Simulation summary

* Er2Sc3S6 (C2/m), (131) surface: DFT-r2SCAN WF 2.9 eV